1. InScZr, slab model of the (100) surface, approximately 8 Å thick: HSE06 hybrid DFT density of electronic states g(E) within roughly 0.2 eV on either side of the Fermi level 0.690 states/eV per atom
2. (001) Sn₂YZn₂ surface [Cmcm], 4.3 Å thin film: optPBE-vdW (remark: doubtful) density of electronic states g(E) within roughly 0.2 eV on either side of the Fermi level 0.666 states/eV per atom
3. FeCo3Pt [P21/m]: PBEsol+SOC density of electronic states g(E) within roughly 0.2 eV on either side of the Fermi level 0.981 states/eV per atom, highest spin magnetic moment among all atomic sites 2.721 μB, highest atom-resolved orbital moment m_L in absolute value 0.080 μB
4. Ru2GeSi [Fm-3m]: r²SCAN+SOC density of electronic states g(E) within roughly 0.2 eV on either side of the Fermi level 0.166 states/eV per atom, average v_F 8.871 10⁵ m/s
5. (112̄0) Al₂Cu₃Hf₂Ni surface [P3m1], 4.1 Å thin film: r2SCAN meta-GGA density of electronic states g(E) within roughly 0.2 eV on either side of the Fermi level 0.688 states/eV per atom
6. Fe3Al2Ge [P63/mmc], (10-10) surface, 8.4 Å film: HSEsol density of electronic states g(E) within roughly 0.2 eV on either side of the Fermi level 0.237 states/eV per atom, spin polarization near the Fermi level -4.88 %, highest spin magnetic moment among all atomic sites 2.932 μB
7. F₄LiV [Cmmm]: PBEsol+SOC density of electronic states g(E) within roughly 0.2 eV on either side of the Fermi level 0.705 states/eV per atom, highest spin magnetic moment among all atomic sites 1.871 μB, highest atom-resolved orbital moment m_L in absolute value 0.039 μB
8. (110) IrRhSiZn surface [F4̄3m], 6.3 Å thin film: BEEF-vdW (remark: doubtful) density of electronic states g(E) within roughly 0.2 eV on either side of the Fermi level 0.489 states/eV per atom
9. (100) Au₆HfPd₂ surface [C2/m], 11.7 Å thin film: TM density of electronic states g(E) within roughly 0.2 eV on either side of the Fermi level 0.449 states/eV per atom
10. FePd2Au [P4/mmm], (110) surface, 5.9 Å film: r2SCAN meta-GGA density of electronic states g(E) within roughly 0.2 eV on either side of the Fermi level 0.498 states/eV per atom, spin polarization near the Fermi level -43.92 %, highest spin magnetic moment among all atomic sites 3.574 μB
11. IrCoCuAl [F-43m], (110) surface, 4.1 Å film: r2SCAN meta-GGA density of electronic states g(E) within roughly 0.2 eV on either side of the Fermi level 0.605 states/eV per atom, spin polarization near the Fermi level -29.15 %, highest spin magnetic moment among all atomic sites 1.954 μB
12. (001) HfN₃Y₂ surface [I4/mmm], 14.1 Å thin film: HSE06 hybrid DFT density of electronic states g(E) within roughly 0.2 eV on either side of the Fermi level 0.242 states/eV per atom
13. (010) As₅Sc₆Se surface [C2/m], 5.7 Å thin film: DFT (PBEsol) density of electronic states g(E) within roughly 0.2 eV on either side of the Fermi level 0.505 states/eV per atom
14. Os₂PuSi₂ [I4/mmm]: HSE06 hybrid DFT density of electronic states g(E) within roughly 0.2 eV on either side of the Fermi level 0.421 states/eV per atom, spin polarization near the Fermi level 3.52 %, highest spin magnetic moment among all atomic sites 4.802 μB
15. (101̄0) AuBi₂Mg₆ surface [P6̄2m], 13.2 Å thin film: SCAN+rVV10 density of electronic states g(E) within roughly 0.2 eV on either side of the Fermi level 0.165 states/eV per atom
16. RuV₄W [Cmmm]: HSE06 hybrid DFT density of electronic states g(E) within roughly 0.2 eV on either side of the Fermi level 0.392 states/eV per atom